Relaxed structures from a DFT study of the gas-phase reaction Ti(N(CH3)2)4 + cyclo[NHSiH2NHSiH2] → Ti(NHSiH2NHSiH2N(CH3)2)(N(CH3)2)3; second reactant: a molecular model of a silazane ring of two Si, surface modeled: silicon nitride

They can include metastable forms and fragments. Learned potentials proposed many of the starting structures.

A free molecule (8 C, 30 H, 6 N, 2 Si and 1 Ti atoms, singlet), relaxed in ωB97X-D3(BJ):
47
pbc="F F F"
Ti -0.517 -0.623 0.878
C 1.088 2.684 -1.677
H 1.795 2.52 -0.843
H 1.439 3.572 -2.241
H 0.107 2.919 -1.24
N 0.993 1.499 -2.505
C 2.256 1.098 -3.098
H 2.669 1.872 -3.776
H 3.012 0.903 -2.316
H 2.124 0.169 -3.672
Si -0.475 1.092 -3.31
H -0.603 1.693 -4.674
H -1.551 1.653 -2.452
N -0.56 -0.604 -3.55
H -0.701 -0.941 -4.49
Si -0.443 -1.752 -2.257
H -1.035 -3.017 -2.788
H 0.97 -2.036 -1.891
N -1.214 -1.151 -0.862
H -2.213 -1.009 -0.977
C 1.917 -1.987 2.088
H 2.642 -1.433 2.716
H 1.168 -2.44 2.754
H 2.471 -2.802 1.583
N 1.271 -1.116 1.136
C 2.178 -0.455 0.216
H 2.886 0.21 0.749
H 2.766 -1.182 -0.373
H 1.612 0.16 -0.506
C 0.206 2.11 1.916
H 1.157 1.596 2.116
H -0.207 2.451 2.886
H 0.421 3.015 1.315
N -0.709 1.22 1.237
C -1.975 1.839 0.9
H -1.848 2.689 0.201
H -2.497 2.219 1.8
H -2.645 1.113 0.41
C -1.715 -2.924 2.039
H -2.782 -3.2 1.926
H -1.314 -3.477 2.911
H -1.184 -3.281 1.141
N -1.545 -1.491 2.194
C -2.216 -0.953 3.356
H -3.308 -1.137 3.317
H -2.05 0.131 3.421
H -1.839 -1.414 4.29

The reactants' complex (8 C, 30 H, 6 N, 2 Si and 1 Ti atoms, singlet), relaxed in ωB97X-D3(BJ):
47
pbc="F F F"
Ti -0.312 0.267 0.008
C 2.185 -1.388 1.083
H 1.81 -2.176 0.421
H 1.731 -1.526 2.078
H 3.279 -1.509 1.168
N 1.835 -0.069 0.552
C 2.417 1 1.373
H 3.521 0.955 1.355
H 2.093 1.979 0.993
H 2.09 0.91 2.418
C -1.239 2.005 -2.364
H -1.76 2.962 -2.156
H -1.623 1.642 -3.339
H -0.169 2.223 -2.471
N -1.47 1.036 -1.312
C -2.886 0.718 -1.22
H -3.082 0.003 -0.41
H -3.488 1.627 -1.021
H -3.265 0.273 -2.161
C -0.781 -2.727 -0.141
H -0.441 -3.468 0.61
H -1.685 -3.147 -0.626
H -0.006 -2.638 -0.91
N -1.062 -1.443 0.468
C -2.127 -1.579 1.445
H -1.829 -2.236 2.287
H -2.418 -0.604 1.858
H -3.031 -2.031 0.989
C -0.505 0.917 2.837
H -0.009 -0.066 2.841
H 0.14 1.634 3.38
H -1.442 0.818 3.42
N -0.775 1.354 1.482
C -1.467 2.626 1.45
H -0.87 3.419 1.941
H -1.656 2.929 0.413
H -2.438 2.569 1.982
N 3.252 -1.064 -1.717
H 4.24 -1.175 -1.59
Si 2.134 0.239 -1.204
H 2.961 1.451 -1.465
H 0.891 1.343 -0.923
N 0.939 -0.704 -2.106
H 0.133 -0.339 -2.586
Si 2.101 -1.871 -2.675
H 1.795 -3.282 -2.301
H 2.289 -1.857 -4.153
